DFT results

The reaction Si3H8(g) → SiH(SiH3)2* + H* (dissociative adsorption) at facing atoms of two dimer rows (bare Si and bare Si) on bare Si(001)-2×1 (in-plane supercell area of 2.36 nm²) was studied in r2SCAN+rVV10 (remark: a state with two lone dangling bonds may have a lower, spin-polarized form; its k-points omit Γ, so the gap may be too wide), where its computed band gap of the thin slab with adsorbed products (surface states included) equals 0.60 eV.

Within PBE0-D3(BJ)//ωB97X-D3(BJ), the gas-phase protolysis Pt(MeCp)(CH3)2F + HF → Pt(MeCp)(CH3)F2 + CH4 (remark: the same calculation in ωB97M-V missed its lab check on transition metals' reaction enthalpies) is found to have a ΔH<sub>rxn</sub> at 298 K of 24.5 kJ mol⁻¹.

The band of the antisymmetric Hf-Cl stretch of Cl bonded to Hf (mixed with the antisymmetric In-O stretch of OH bonded to three In; the lower in wavenumber of 2 such; one mode per cell) at the reacting site after the step O-H* + HfCl4 → O-HfCl3* + HCl on hydroxylated bixbyite In2O3(111), with 3.4 bridging OH per nm² (1.8 nm² cell) was studied in r2SCAN+rVV10 (remark: the product may have lower forms; less sure, as it couples to atoms that were held), where its relative contribution of the named vibration to the band equals 60 %.

Si<sub>2</sub>H<sub>6</sub>* → SiH<sub>3</sub>SiH<sub>2</sub>* + H* on Cl-precovered Co/Si-terminated CoSi(100) (8.5 Cl/nm²) (in-plane cell area 1.17 nm²) was studied in harmonic transition-state theory on r2SCAN+rVV10//rev-vdW-DF2 (remark: the same calculation in rev-vdW-DF2 missed its lab check on clean surfaces' barriers; the surface itself rearranges; the layer rearranges into a higher form than its reference, and a lower one may exist; the slab's lower magnetic state isn't used), where its 300 °C reverse rate constant per site at unit coverages, log10(k/s⁻¹) equals 9.1.

Within PBEsol ΔSCF on r2SCAN+rVV10 geometries, a C atom (bonded to H and 2 C; one of 5 alike) of intact adsorbed aniline on Ru(0001), with a quarter layer of O in hcp hollows (2×2) (coverage 0.99 per nm²) (remark: not checked against measurements) is found to have a core-level C 1s binding-energy shift (relative to C bonded to H and 2 C in gaseous aniline, a mean over 5 such atoms, after adding the adsorbate-free surface's work function) of -0.37 eV.

Within r2SCAN, a single interstitial Ni atom in a-SnO<sub>2</sub> (defect charge +3, E<sub>F</sub> at mid-gap, mean over cells (lowest-energy site in each)) (remark: not checked against measurements; a learned potential made the glass) is found to have a heat of solution relative to bulk Ni of -3.06 eV and a solution energy relative to a free Ni atom of -7.65 eV.

A P<sub>In</sub>-P<sub>In</sub> pair in InP (indium phosphide) (charge -1, spin 1/2, about C1 symmetry, nucleus: In with 4 P at 2.54 to 2.66 Å, 4.39 Å from the atom with the most spin) was studied in r2SCAN on HSE06 geometries (remark: this charge is never the stable one), where its site spin magnetisation (Voronoi-cell integration) equals 0.032 electrons.

A C atom (bonded to 3 H and C; C-C 1.53 Å) of intact adsorbed acetylacetone (enol) on hydroxylated wurtzite ZnO(0001), with 5.6 bridging OH per nm² (coverage 0.92 per nm²) was studied in PBEsol ΔSCF on r2SCAN+rVV10 geometries (remark: the slab has an unscreened polarization field; the slab's own field lowers the top's lines by roughly 0.2 eV against the substrate's; at best metastable, as a reacted form is lower; a bond of the surface opens), where its C 1s BE (vs. E<sub>vac</sub> of the adsorbate-free surface, one-point calibration to experiment) equals 288.12 eV.

The band of the Si-N stretch of NH2 bonded to Hf and Si (2 modes per cell) at the reacting site after the step N-H* + HfCl4 → N-HfCl3* + HCl on α-cristobalite SiO2(101) with 4.9 NH2 per nm² (1.6 nm² cell) was studied in r2SCAN+rVV10 (remark: one of several forms of this termination; the product may have lower forms), where its mean length of the bonds involved in the stretch equals 1.740 angstrom and its longitudinal interatomic force constant (Cartesian IFC) of the bond equals 18.2 eV/Å².

an As dangling bond (back-bonds to one As, one Ga and one In) near Al<sub>2</sub>O<sub>3</sub> on In<sub>0.5</sub>Ga<sub>0.5</sub>As(001) with an As-terminated surface (1.4 Å into the In0.5Ga0.5As from interface 2, the lower As-terminated (001) face of In0.5Ga0.5As against Al2O3, total charge 0, reaction: among the atoms of As-Cl + H2O, a step that breaks As-Cl, Al-O, Al-O and O-H and forms As-O, O-H, O-Al, Al-Cl and Al-O) was studied in RPBE (remark: one path at one site in one model; a more direct path may be much lower; an end point may not be fully relaxed; more than one step, with one saddle converged; not checked against measurements), where its TS energy vs. isolated neutral passivated site + H<sub>2</sub>O(g) equals 1.93 eV.

Within r2SCAN on r2SCAN+rVV10 geometries, an unsupported (111) nanosheet comprising 6 cationic layers of m-ZrO<sub>2</sub> (P21/c) (bare, 1 Si_Zr per 49 Å² cell, dopants in the surface cation layer) (remark: not checked against measurements) is found to have a ΔE<sub>sol</sub> (reactant α-cristobalite, product m-ZrO<sub>2</sub>) of 0.513 eV per Si and a Δ(E<sub>vac</sub>,near − E<sub>vac</sub>,far) on doping (faces near to and far from the dopants) of 0.33 eV.

A Zn atom (bonded to 4 O; 3.05 Å from the defect) at an O vacancy with one H 2.9 Å away (charge -1; as H on metal; the missing O was bonded to 3 Ga; the metals nearest to the vacant site are Ga at 1.6 Å, Ga at 1.6 Å, Ga at 2.1 Å, Ga at 3.4 Å and Ga at 3.4 Å) in amorphous Ga-Zn oxide (Ga:Zn = 5:1) was studied in HSE06 on r2SCAN geometries (remark: such values missed their lab check; a learned potential made the glass; metals trap two of the electrons), where its ⁶⁷Zn NQCC (C_Q) equals 16.9 MHz.

Within PBE0-D3(BJ) on r2SCAN+rVV10 geometries, non-crystalline GeSe (5 configurations, 104 atoms/cell) (remark: a learned potential made the glass) is found to have a computed Γ-point bandgap (median, with band-tail states) of 1.92 eV.

the transition state of the gas-phase protolysis NiCp(NO) + HI → NiI(NO) + CpH (along the singlet reaction coordinate) was studied in ωB97X-D3(BJ) (remark: spin-contaminated), where its Ni-C distance (breaking bond) equals 2.14 angstrom, its MBO of the breaking Ni–C bond equals 1.09, its H-I distance (breaking bond) equals 1.77 angstrom, its MBO of the breaking H–I bond equals 0.65, its d(Ni–I) of the forming bond equals 2.69 angstrom and its forming-bond Ni-I Mayer BO equals 0.42.

an added Zn atom in a-SiOCN (11% H) (defect charge +2, E<sub>F</sub> at mid-gap, mean over cells (lowest-energy site in each)) was studied in r2SCAN+rVV10 on r2SCAN geometries (remark: not checked against measurements; the glass is a bond-switching model), where its heat of solution relative to bulk Zn equals 3.10 eV and its solution energy relative to a free Zn atom equals 1.41 eV.

a single interstitial Mg atom in a-W<sub>39</sub>Si<sub>23</sub>N<sub>38</sub> (largest-void insertion with ionic relaxation, mean of the per-site values) was studied in RPBE on r2SCAN geometries (remark: the same calculation in r2SCAN missed its lab check; a learned potential made the glass; the glass settled further at some sites; a lower path may be missing; single hops understate the barrier to diffusion), where its migration barrier of the lowest-energy single hop, relative to its starting site equals 1.92 eV and its transition-state solution energy for the easiest hop, relative to bulk magnesium equals 1.09 eV.

Within DD-RSH-CAM, the point defect Co<sub>i</sub> in Pb<sub>2</sub>ZrTiO<sub>6</sub> (PZT 50/50) [R3m, no. 160] (remark: a lower state may be missing; a charge may not be stable; a further charge may be stable; this method missed its lab check) is found to have a highest stable charge state of 6 e.

Within rev-vdW-DF2, the dissociation of adsorbed Hf(NH)Cl<sub>2</sub> into adsorbed Hf(NH)Cl and Cl on the Hf/N-terminated HfN(100) surface is found to have a length of the breaking Hf-Cl bond in the transition state of 3.47 angstrom, an imaginary frequency of the transition state (magnitude, rigid slab) of 71 cm^-1, a total net Bader charge of the adsorbed species in the TS geometry of -1.16 e and a zero-point energy contribution to the forward activation barrier of -0.01 eV.

The point defect Ir<sub>Ti</sub> in rhombohedral barium titanate [R3m, no. 160] was studied in HSE06 (remark: a charge may not be stable), where its emission FWHM at 300 K for electron capture in charge state 0 equals 0.64 eV.

Within PBEsol ΔSCF on r2SCAN+rVV10 geometries, an O atom (bonded to H and C, and to Al of the surface) of intact adsorbed EtOH on bare amorphous Al2O3 (coverage 0.90 per nm²) (remark: one small patch, and a learned potential made the glass; at best metastable, as a reacted form is lower) is found to have an O 1s BE (vs. E<sub>vac</sub> of the adsorbate-free surface, one-point calibration to experiment) of 540.48 eV and an O 1s binding energy shift relative to the substrate peak of 3.59 eV.

In in place of one Al atom 2.9 Å below the Al-terminated NiAl(100) surface was studied in r2SCAN+rVV10 on rescaled rev-vdW-DF2 geometries (remark: the same calculation in rev-vdW-DF2 missed its lab check on pure metals; the clean slab may be magnetic), where its ΔE<sub>sub</sub> (In from InH<sub>3</sub>(g) − 3/2 H<sub>2</sub>(g), Al to Al(s)) equals -0.58 eV.

Within HSE06 on r2SCAN geometries, an O atom (bonded to 2 Ga and 1 Zn; 2.15 Å from the defect) at an O vacancy holding two H (charge +2; as one H on metal and a hydroxyl; the missing O was bonded to 3 In and 1 Zn; nearest metals Zn at 1.9 Å, In at 2.1 Å, In at 2.2 Å, Ga at 3.7 Å and In at 3.8 Å) in amorphous 2:1:2 indium-gallium-zinc oxide (remark: such values missed their lab check; a learned potential made the glass) is found to have a ¹⁷O quadrupole coupling constant (C_Q) of 3.85 MHz.

A surface C atom (bonded to H and 3 C; 0.1 Å above the adsorbate-free surface's top heavy atom) beside reacted SiH4 (split into SiH3 (on C) and H (on C)) on bare (100) face of diamond, reconstructed 2×1 with symmetric dimers (surface coverage 0.99 nm⁻²) was studied in r2SCAN+rVV10 (remark: other products may be lower), where its length of the C–H bond equals 1.09 angstrom, its min. C-C bond distance equals 1.53 angstrom and its longest C-C bond distance equals 1.63 angstrom.

the second transition state in the aqueous cleavage of the Si-H bond of Si-H on the dimer of a nine-atom cage cut from Si(100) and capped with H (a cluster model of silicon) by NH2O⁻ (3 further explicit waters, etchant at 1 mol/L, associative path; at this point: Si-H breaks and H transfer) was studied in ωB97M-V/SMD//B3LYP-D4, where its bond order (Wiberg) of the Si–H linkage to the departing fragment equals 0.04, its central Si atomic charge (IAO) equals 0.53 e and its charge of the departing H atom in the intrinsic atomic orbital basis equals -0.40 e.

Within HSE06 on r2SCAN geometries, an O atom (bonded to 1 In, 1 Ga and 2 Zn; to 1 Ga and 2 Zn without the defect; 3.76 Å from the defect) at an O vacancy holding one H (charge -1; as H on metal; the missing O was bonded to 1 In, 1 Ga and 2 Zn; nearest metals Ga at 1.8 Å, Zn at 1.8 Å, In at 2.4 Å, Zn at 2.4 Å and Ga at 2.6 Å) in amorphous 3:2:1 indium-gallium-zinc oxide (remark: such values missed their lab check; a learned potential made the glass; it may ionize in a larger cell; metals trap two of the electrons, and in HSE06 such forms are almost never as stable as charge +1) is found to have a ¹⁷O quadrupole coupling constant (C_Q) of 4.15 MHz.

As on Si's site with added H near the interface of SiO2 on Si0.75Ge0.25(001) strained to Si (distance from interface 1 into the Si<sub>0.75</sub>Ge<sub>0.25</sub>: 3.5 Å) was studied in HSE06 (remark: one site in one model), where its net spin polarization N↑ − N↓ in charge state +1 equals 1 μB and its largest atomic Hirshfeld spin population, on As, charge state +1 equals 0.40 μB.

a single I atom bound to the Ir(111) slab already carrying 1.9 C2H5C5H4 fragments per nm² (in-plane cell area 1.61 nm²) was studied in RPBE//rev-vdW-DF2 (remark: the same calculation in rev-vdW-DF2 missed its lab check on clean surfaces; the clean surface's cell may differ in width), where its change in adsorption energy relative to the clean surface (positive = weaker binding) equals 0.36 eV.

Within transition-state theory on HSE06-D3(BJ)//r2SCAN+rVV10, the reaction Ta-N-H* + BCl3 → Ta-N-BCl2* + HCl (next cycle's ligand exchange; following N-H* + TaCl5 → N-TaCl4* + HCl and then N-TaCl4* + NH3 → N-TaCl3(NH2)* + HCl and then N-TaCl3(NH2)* + NH3 → N-TaCl2(NH2)2* + HCl and then N-TaCl2(NH2)2* + NH3 → N-TaCl(NH2)3* + HCl and then N-TaCl(NH2)3* + NH3 → N-Ta(NH2)4* + HCl; the grafted Ta is bonded to one NH of the surface) on (0001) face of β-Si<sub>3</sub>N<sub>4</sub> bearing 6.0 NH<sub>2</sub> and 6.0 NH per 100 Å² (in-plane supercell area of 1.50 nm²) (remark: r2SCAN+rVV10 missed its lab check on barriers; the products lie above the transition state) is found to have a log10 of the rate constant (s⁻¹) for reaction from the adsorbed state at 100 °C of 0.0, a log10 of the rate constant (s⁻¹) for reaction from the adsorbed state at 200 °C of 2.7, a log10 of the rate constant (s⁻¹) for reaction from the adsorbed state at 300 °C of 4.4 and a log10 of the rate constant (s⁻¹) for reaction from the adsorbed state at 400 °C of 5.6.

Within RPBE on r2SCAN geometries, Sn diffusing by the vacancy mechanism in V<sub>2</sub>AlC (vanadium aluminum carbide) [P6<sub>3</sub>/mmc, no. 194] (replacing aluminum, with an aluminum-site vacancy as its partner) (remark: the same calculation in r2SCAN missed its lab check; diffusion in real samples may be far faster) is found to have an equilibrium-vacancy diffusion activation energy with μ_Al set to bulk Al of 3.09 eV.

A Sb atom (bonded to 3 Cu of the surface) of reacted SbBr3 (split into Sb (on Cu) and 3 × Br (on Cu)) on pristine Cu(111) (surface coverage 1.14 nm⁻²) was studied in RPBE ΔSCF on r2SCAN+rVV10 geometries (remark: its lab check passed, but had no case like this; its calibration, in a metal, may not carry over; other products may be lower), where its BE(Sb 3d5/2) relative to the Fermi edge with single-line experimental calibration equals 527.08 eV.

Within transition-state theory on r2SCAN+rVV10, the reaction Si-C + HCl → Si-Cl + H-C of one molecule with one Si-C bond in amorphous Si<sub>42</sub>C<sub>10</sub>O<sub>64</sub> cell representing H-free SiOC with 9 at.% C (local environment of one typical 1.89 Å bond: 3 O and 1 C around the attacked Si, 4 Si around the leaving C, whose remaining bonds make 107°, 114° and 117° with that bond) (remark: not checked against measurements; the glass is a bond-switching model; rough, as the saddle's unstable mode wasn't resolved; no tunnelling or back reaction) is found to have a log10 of the pre-exponential factor in s⁻¹ at 900 °C, including the zero-point contribution of 13.1.

A B<sub>Al</sub>-Si<sub>Al</sub> pair in AlN (aluminum nitride) (charge 0, spin 1/2, about C1 symmetry, nucleus: Al with 4 N at 1.88 to 1.93 Å, 2.48 Å from the atom with the most spin) was studied in HSE06, where its ²⁷Al nuclear quadrupole coupling constant (NQCC) equals -2.32 MHz, its quadrupole asymmetry parameter equals 0.12, its site spin magnetisation (Voronoi-cell integration) equals 0.067 electrons, its s-orbital spin population in the atom's PAW sphere equals -0.001 electrons, its PAW-sphere p spin population of the atom equals 0.010 electrons and its N<sub>d</sub>↑ − N<sub>d</sub>↓ in the atom's PAW sphere equals 0.014 electrons.